r2SCAN ΔSCF on r2SCAN+rVV10 geometries predicts that an N atom (in C12H33HfN4; bonded to 2 C and Hf, and to Hf of the surface) of reacted Hf(NEtMe)4 (turned into C12H33HfN4 (with H from the slab, on Hf and O)) on hydroxylated m-HfO2(-111) with 2.3 terminal OH, 2.3 bridging OH and 2.3 H2O per nm² (at a coverage of 0.76/nm²) (remark: its lab check passed, but had no case like this; other products may be lower) has a core-level N 1s binding energy (from the vacuum level of the adsorbate-free surface, calibrated to one measured line) of 402.60 eV.

RPBE + harmonic transition-state theory on rescaled rev-vdW-DF2 geometries and vibrations predicts that outward diffusion of S at the Rh(100) surface (1.7 S atoms/nm², from its most stable site 2.15 to 4.3 Å deep to that on the surface) (remark: not checked against measurements; the saddle leads to a state with a displaced host atom) has a log10 of the rate constant in s⁻¹ (200 °C) of 10.0, a log10 of the rate constant in s⁻¹ (300 °C) of 10.6 and a log10 of the rate constant in s⁻¹ (400 °C) of 11.0.

HSE06-D3(BJ)//r2SCAN+rVV10 predicts that the reaction Pd* + 2 Cl* + Hhfac(g) → Pd vacancy + PdCl(hfac)(g) + HCl(g) at a top Pd atom (originally bonded to 4 Cl) on (110) facet of α-PdCl2 (1.55 nm² slab cell) (remark: r2SCAN+rVV10 missed its lab check on which materials etch) has an overall reaction energy per atom removed of 5.23 eV.

rev-vdW-DF2 predicts that an ordered monolayer of the sulfonic acid C12H26O3S (R-SO3H → RSO3* + ½ H2, R = dodecyl) on Pt(111) (clean surface) (molecules packed at 5 per nm², 1 to a cell) (remark: this kind of calculation missed its lab check; such changes were mostly too negative; includes a rearrangement of the surface) has a change in work function on coating of -2.48 eV.

RPBE on r2SCAN geometries gives Na substituting for Sc in AlSc in No. 221 (element-rich limits at μi = μi(pure element) or where a vacancy formation energy reaches zero, other compounds neglected) (remark: not checked against measurements) a solution energy (Sc-rich, Na from bulk Na) of 1.47 eV and a solution energy (Al-rich, Na from bulk Na) of 0.61 eV.

r2SCAN+rVV10 gives adsorption of SiH3(NiPr2) on bare hexagonal La2O3(0001) (associative (non-dissociative) adsorption at 0.83 nm⁻²) a shortest bond from adsorbate H to surface La of 2.53 Å, a shortest bond from adsorbate Si to surface O of 1.71 Å, a largest change in Si-H bond length on adsorption of 0.118 Å, a largest change in Si-N bond length on adsorption of 0.037 Å and a largest change in C-N bond length on adsorption of 0.011 Å.

r2SCAN+rVV10 predicts that a single Cu adatom on Ag(100) has an energy change on exchange with a surface atom of -0.041 eV.

r²SCAN gives polar orthorhombic (Pca21) ZrO2 with Ca on 6.25% of the cation sites and Ta on 12.5% of the cation sites (zero pressure, one Zr26Ta4Ca2O64 SQS) (remark: not checked against measurements) a Hill bulk modulus of 191 GPa and a Hill shear modulus of 96 GPa.

HSE06 on r2SCAN geometries predicts that a Ga atom (bonded to 4 O; 3.83 Å from the defect) at an O vacancy (charge 0; the missing O was bonded to 3 Ga; nearest metals Ga at 1.5 Å, Ga at 1.6 Å, Ga at 2.4 Å, In at 3.4 Å and Ga at 3.4 Å) in amorphous In-Ga-O with In:Ga = 1:1 (remark: such values missed their lab check; a learned potential made the glass) has a quadrupole coupling C_Q of ⁷¹Ga of 13.9 MHz.

r2SCAN+rVV10 gives the ligand transfer F* + B(CH3)3 → CH3* + BF(CH3)2, which hands CH3 to a top Al atom (originally bonded to 6 F) on α-AlF3(01-12) at its sixfold-coordinated site (1.92 nm² slab cell) (remark: not checked against measurements) an energy of the most strongly bound state found (relative to the separated reactants) of -0.99 eV and a reaction energy (from the most strongly bound state found to the separated products) of 1.51 eV.

rev-vdW-DF2//r2SCAN+rVV10 gives the etch reaction MnCl2(s) + CNCH3(g) → MnCl2(CNCH3)(g) of MnCl2 in its bulk form in R-3m (remark: only r2SCAN+rVV10 has a lab check's verdict) an overall reaction energy per atom removed of 0.95 eV.

ωB97M-V//ωB97X-D3(BJ) predicts that the gas-phase dissociation ZrH(vinyl)3⁻ (rearranged) → ZrH(vinyl)2 + C2H3⁻ (remark: not checked against measurements) has a dissociation energy at 0 K of 3.17 eV.

r²SCAN gives an In atom (bonded to 5 O; to 6 O without the defect; 2.60 Å from the defect) at interstitial H (charge -1; as a hydroxyl; nearest metals Zn at 2.4 Å, Ga at 2.5 Å, In at 2.6 Å, Zn at 2.7 Å and Zn at 2.7 Å) in amorphous In-Ga-Zn-O (In:Ga:Zn = 1:4:1) (remark: such values missed their lab check, which had only other elements; a learned potential made the glass; it may ionize in a larger cell; metals trap two of the electrons, and in HSE06 such forms are almost never as stable as charge +1) a quadrupole coupling C_Q of ¹¹⁵In of 202 MHz and a field-gradient asymmetry η of 0.57.

TASK on r2SCAN geometries predicts that GaSb (F-43m) with Zn on 6.25% of the Ga sites (1.1×10²¹ cm⁻³) (periodic array of neutral dopants, at the undoped r2SCAN+rVV10 lattice, no spin-orbit coupling) (remark: not checked against measurements) has a Fermi level below the valence band edge (undoped host with as many holes in jellium) of 0.413 eV.

DD-r2SCAN predicts that the complex formed by a substitutional gallium impurity at the magnesium site and a substitutional titanium impurity at the magnesium site (GaMg–TiMg) in magnesium monoxide (lowest-energy configuration for each charge state) (remark: the pair may not be bound; not checked against measurements) has a transition level above valence band (+2/+1) of 5.53 eV, a pressure coefficient of the transition level's height above the valence band (+2/+1) of 2 meV/GPa and a pressure coefficient of the transition level's depth below the conduction band (+2/+1) of 62 meV/GPa.

r2SCAN+rVV10 gives the etch step (*Ge)3Ge(OH) + H2O(g) → (*Ge)2Ge(OH)2 + *GeH (H2O breaking the Ge-Ge back bond) on hydrogen-terminated germanium (111) with one Ge-H bond per top-layer atom (A_cell = 1.25 nm²) a zero-point correction to the activation barrier (from the adsorbed state) of -0.15 eV, a zero-point correction to the transition-state energy (relative to the separated reactants) of -0.06 eV, a zero-point correction to the adsorption energy before reaction of 0.09 eV and a zero-point correction to the reaction energy (from the separated reactants to the product) of 0.00 eV.

PBE0-D3(BJ)/SMD//B3LYP-D4 predicts that the aqueous-phase oxidation of AlCl2(H2O)-PH2 (a model cluster for AlP) with Br2 at the Al-P bond (stepwise oxidative pathway, 1 M etchant, 3 added explicit waters) (remark: this method missed its lab check; no saddle was found, so a constrained structure stands in for it; includes the metal's uptake of water; the metal may hold too few waters) has a Gibbs energy of the first transition state relative to the separated reactants (P-Br forms and Br-Br breaks, 25 °C) of -5.9 kJ/mol.

PBEsol ΔSCF on r2SCAN+rVV10 geometries predicts that a surface Al atom (bonded to 3 O, and to Se of the adsorbate; 0.3 Å above the adsorbate-free surface's top heavy atom) beside intact adsorbed H2Se on clean (0001) face of Al2O3 in the alpha phase (at a coverage of 0.73/nm²) (remark: its lab check passed, but had no case like this; at best metastable, as a reacted form is lower) has a core-level Al 2p3/2 binding-energy shift (relative to the substrate's own line) of -0.06 eV.

r²SCAN gives B substitution for Si at the Si-terminated NiSi2(111) ∥ N-terminated TiN(111) CSL interface (area per solute 0.88 nm², supercell with 7:12 surface cells, rotation angle 10.9°, in-plane strains in TiN of -2.8% and -2.8%) (remark: not checked against measurements; an idealized interface, with no sites tried inside the TiN; the solute relaxes over 1 Å off that site) a segregation energy from a substitutional site in bulk NiSi2 (negative if bound) (most stable site) of -0.98 eV.

transition-state theory on r2SCAN+rVV10 predicts that the reaction N-Ta(NtBu)(NEt2)2* + NH2 → N-Ta(NtBu)(NEt2)(NEtCHMe)* + NH3 (hydrogen abstraction by a radical; following N-H* + Ta(NtBu)(NEt2)3 → N-Ta(NtBu)(NEt2)2* + HNEt2; the grafted Ta is bonded to one N of the surface) on θ-phase TaN(0001) with one monolayer of NH occupying the lattice sites of the next N layer (in-plane supercell area 0.89 nm²) (remark: not checked against measurements; a structure isn't fully relaxed; its electronic state is in doubt) has a log10 of the rate of crossing the barrier in s⁻¹ (from the gas at 1 Torr, per free site, 400 °C) of 4.8.

r2SCAN+rVV10 predicts that HNMe2 adsorbed on zinc-blende ZnS(110), with one H2S for each top Zn, a third of them split into SH and H (coverage 0.82 per nm², reacted: C2H8N (with H from the surface, unbound)) (remark: not checked against measurements; the surface is metastable, as it has a lower form; other products may be lower) has a reactive adsorption energy from the gas (negative if exothermic) of -1.27 eV.

HSE06 ΔSCF on r2SCAN+rVV10 geometries predicts that a Ni atom (in H3N2Ni; bonded to 2 N, and to 2 O of the surface) of the adsorbed product of the step O-Ni(acac)* + N2H4 → O-Ni(NHNH2)* + Hacac (earlier: Ni(acac)2 binds at O-H and loses acac as Hacac) on α-cristobalite SiO2(101) with 4.9 single silanols per nm² (coverage 0.61 per nm²) (remark: not checked against measurements; the product may have lower forms; less sure, as electrons probably drifted into a level that the hole pulls down; less sure for a transition metal in a compound) has a core-level Ni 2p3/2 binding-energy shift (relative to Ni bonded to 4 O in gaseous Ni(acac)2) of 0.08 eV.

RPBE on rescaled r2SCAN geometries predicts that a freestanding nanowire (growth direction [100], diameter 2.53 nm) of scandium trialuminide in Pm-3m (longitudinal transport at 300 K, one 120-atom Al90Sc30 unit per period) (remark: not checked against measurements) has a ballistic conductance of 23.8 G₀, a ballistic conductance per cross-sectional area of 0.360 ×10¹⁵ S/m², a ratio to the bulk's ballistic conductance per area of 0.627 and a ratio to the bulk's conductivity (at the same constant relaxation time) of 0.361.

ωB97X-D3(BJ) gives the product complex of the gas-phase ligand exchange Nb(CH3O)5 + Zn(C2H5)2 → Nb(C2H5)(CH3O)4 + Zn(C2H5)(CH3O) (singlet) a Zn-O distance (bond that the reaction forms) of 2.06 Å and a Zn-O Mayer bond order (bond that the reaction forms) of 0.32.